Calculated properties

r²SCAN+rVV10 run on cubic BaCaAgBi [F-43m] finished: specific heat at constant volume at 298 K = 0.199 J g⁻¹ K⁻¹
r2SCAN run on monoclinic LiCaAlN2 [P2_1/c], T/K = 300 finished: median mean free path Λ of thermal energy carriers = 53 nm, thermal-conductivity-weighted median phonon group velocity = 5.4 km s⁻¹, median τ of heat-carrying phonons = 9.3 ps
HSE06+SOC run on monoclinic dibarium trisilicate (Ba2Si3O8) [P2_1/c], hole transport (remark: The holes are so heavy that they may hop rather than move in bands, which the calculation assumes) finished: 300 K Seebeck coefficient when doped to 1e+18 carriers per cubic centimeter = 725 uV/K, 300 K Seebeck coefficient when doped to 1e+19 carriers per cubic centimeter = 526 uV/K, 300 K Seebeck coefficient when doped to 1e+20 carriers per cubic centimeter = 328 uV/K, 300 K Seebeck coefficient when doped to 1e+21 carriers per cubic centimeter = 125 uV/K
r²SCAN+rVV10 run on Ba(OH)I·4H2O [P-1] (remark: without LO-TO splitting) finished: top zone-centre optical mode = 3698 cm⁻¹
r²SCAN and r²SCAN+rVV10 run on triclinic selenium disulfide (SeS2) [P1] (remark: signs depend on the cell's orientation) finished: linear electrooptic coefficient r62 (ionic term) = 2.43 pm/V, linear electrooptic coefficient r21 (ionic term) = 0.91 pm/V, linear electrooptic coefficient r22 (ionic term) = 1.29 pm/V, linear electrooptic coefficient r52 (ionic term) = -0.62 pm/V, linear electrooptic coefficient r63 (ionic term) = -0.08 pm/V, linear electrooptic coefficient r41 (ionic term) = -0.11 pm/V
r2SCAN run on trigonal MgZnO2 [P3m1], T/K = 300 finished: lattice thermal conductivity = 46 W m⁻¹ K⁻¹, lattice thermal conductivity κ_pure of isotopically pure material = 50 W m⁻¹ K⁻¹, κ_lat (grain size 100 nm) = 24 W m⁻¹ K⁻¹, thermal diffusivity α (lattice only) = 17 mm²/s, C_V per unit volume = 2.68 MJ/(m³ K), mode-heat-capacity-weighted average anharmonic linewidth as a percentage of frequency = 0.86
r2SCAN run on zinc-blende CdS [F-43m] (remark: signs depend on the cell's orientation) finished: Pockels coefficient r41 = -3.40 pm/V
r²SCAN+rVV10 and HSE06 run on monoclinic potassium hexaiodotechnetate(IV) (K2TcI6) [P2_1/c] finished: low-frequency dielectric constant = 7.2
r2SCAN run on orthorhombic Li4Ca(BO3)2 [Pnnm] finished: energy above the hull (EAH) = 0.0 meV per atom, cohesive energy E_c = 5.54 eV per atom, ρ_calc = 2.40 g/cm^3
r²SCAN+rVV10 and r²SCAN run on defect chalcopyrite cadmium indium telluride [I-4] finished: stiffness coefficient c11 = 39.6 GPa, stiffness coefficient c12 = 21.5 GPa, stiffness coefficient c13 = 23.5 GPa, stiffness coefficient c33 = 41.6 GPa, stiffness coefficient c44 = 21.3 GPa, stiffness coefficient c66 = 20.6 GPa
r²SCAN+U run on olivine-type CaMnGeO4, T/K = 600 finished: third- to second-order force ratio F_3/F_2 in percent at classical thermal displacements = 23, four-phonon percentage of the total scattering rate of heat-carrying phonons = 10, coherence contribution to lattice thermal conductivity in percent = 21
r2SCAN run on rhombohedral BaGe(BO3)2 [R-3] finished: low-frequency dielectric constant = 9.7
r²SCAN+rVV10 run on K2PtCl4 [P4/mmm] finished: 1D u_rms(K) at 0 K = 0.066 angstrom, 1D u_rms(Pt) at 0 K = 0.039 angstrom, 1D u_rms(Cl) at 0 K = 0.061 angstrom
PBEsol+SOC run on Hf6GaBi2 [P-62m] finished: plasma frequency = 1.9 eV, v_F,rms = 0.32 ×10⁶ m/s, spin-summed density of states at the Fermi energy = 0.31 per eV per atom, dimensionless electron–phonon coupling (EPC) strength λ = 0.16, transport electron-phonon coupling constant = 0.17, λ_tr-weighted median phonon energy = 13 meV
r²SCAN+SOC run on monoclinic SiSeS [C2/m], free carriers (electrons) finished: 600 K Seebeck coefficient when doped to 1e+18 carriers per cubic centimeter = -612 uV/K, 600 K Seebeck coefficient when doped to 1e+19 carriers per cubic centimeter = -414 uV/K, 600 K Seebeck coefficient when doped to 1e+20 carriers per cubic centimeter = -221 uV/K, 600 K Seebeck coefficient when doped to 1e+21 carriers per cubic centimeter = -77 uV/K
r2SCAN run on LaCo2As2 [I4/mmm] finished: root-mean-square displacement of lanthanum along the c axis at 298 K = 0.084 angstrom, r.m.s. amplitude of thermal vibration of La transverse to the c-axis at T = 298 K = 0.073 angstrom, root-mean-square displacement of cobalt along the c axis at 298 K = 0.100 angstrom, r.m.s. amplitude of thermal vibration of Co transverse to the c-axis at T = 298 K = 0.075 angstrom, root-mean-square displacement of arsenic along the c axis at 298 K = 0.085 angstrom, r.m.s. amplitude of thermal vibration of As transverse to the c-axis at T = 298 K = 0.074 angstrom